Simulation summary

B₄SbP₃ (P4̄3m) / PBE / mixing enthalpy with respect to F4̄3m BP and F4̄3m BSb: 119.4 meV per atom